Formula; Method; Shortest bond from adsorbate C to surface Ir [Å]; Shortest bond from adsorbate O to surface Ir [Å]; C-C bond length within the adsorbate [Å]; C-O bond length within the adsorbate [Å]
CH₃C(CH₃)O/Ir(111) adsorption system; rev-vdW-DF2; 2.13; 2.18; 1.52; 1.44